HSE06 gives CdCu2GeS3Se (Cm) a net moment of 0.00 μB/atom.

derived from HSE06, and from the study of doping limits (r2SCAN+rVV10, against HSE06's band edges) predicts that GaLiSe3SiTe (P1) has a span between the two doping limits of 0.71 eV.

r2SCAN+rVV10 predicts that stibioclaudetite (SbAsO3) (P21/c) has an energy of formation of -1.39 eV/atom.

the study of doping limits (r2SCAN, against HSE06's band edges) gives β-GaInO3 a p-type doping limit above the valence-band top of 0.82 eV and a n-type doping limit below the conduction-band bottom of -1.80 eV.

r2SCAN predicts that Mg2MoN4W (Pm) has an energy of formation of -0.85 eV/atom.

r2SCAN gives KN5OSr2Ti3 (P4/nmm) a net moment of 0.00 μB/atom.

r2SCAN+rVV10 gives CoCrNbNiO6 (Pna2_1) a bulk modulus of 178 GPa.

the study of a defect (r2SCAN+rVV10, against HSE06's band edges, with one trapped carrier's self-interaction removed) predicts that Sb at the Te position in BeCdTe2 (P4_12_12) has a defect's formation energy in mid-gap, under the growth that favours it of 0.37 eV.